When Y+W co-substituted Hf$_{0.5}$Zr$_{0.5}$O$_2$ with the tetragonal P42/nmc structure (cation-site fractions: 12.5% Y, 6.25% W) (stress-free, Hf$_{13}$Zr$_{13}$Y$_4$W$_2$O$_{64}$ SQS supercell, one configuration) is calculated with r2SCAN+rVV10 (remark: the tetragonal cell is distorted, and is tetragonal only on average), the effective coordination number of W is 5.4, the mean bond length around W is 1.890 Å, the effective coordination number of O is 3.1 and the mean bond length around O is 2.118 Å.
When tetragonal (P42/nmc) HfO$_2$ doped with W on 12.5% of the cation sites and charge-compensating vacancies on 6.25% of the cation sites (stress-free, Hf$_{26}$W$_4$O$_{64}$ SQS supercell, one configuration) is calculated with r2SCAN+rVV10 (remark: the tetragonal cell is distorted, and is tetragonal only on average), the effective coordination number of W is 5.5, the mean bond length around W is 1.897 Å, the effective coordination number of Hf is 6.7, the mean bond length around Hf is 2.135 Å, the effective coordination number of O is 3.0 and the mean bond length around O is 2.085 Å.
We ran r2SCAN+rVV10 on rutile TiO2 with 1 Mg for Ti and 1 W for Ti in 8 formula units (lowest arrangement found, stress-free, space group P1) (remark: not checked against measurements) and found that its effective coordination number of W is 5.7, its largest tungsten shift from the ideal position is 0.12 Å, its mean bond distance around Mg is 2.051 Å, its length of the shortest bond to any magnesium atom is 2.018 Å, its effective coordination number of Mg is 6 and its largest magnesium shift from the ideal position is 0.03 Å.
When La+W co-substituted Hf$_{0.5}$Zr$_{0.5}$O$_2$ with the tetragonal P42/nmc structure (cation-site fractions: 12.5% La, 6.25% W) (stress-free, Hf$_{13}$Zr$_{13}$La$_4$W$_2$O$_{64}$ SQS supercell, one configuration) is calculated with r2SCAN+rVV10 (remark: the tetragonal cell is distorted, and is tetragonal only on average), the effective coordination number of W is 5.5, the mean bond length around W is 1.897 Å, the effective coordination number of O is 3.0 and the mean bond length around O is 2.118 Å.